| formula | symmetry | method | near-Fermi-level density of states (DOS, window half-width ≈ 0.4 eV) [states/eV per atom] | maximum zone-centre phonon frequency ω_max of the modelled cell [cm^-1] |
|---|---|---|---|---|
| niobium selenide NbSe | P-6m2 | DFT-HSE06 | 0.551 | 279.2 |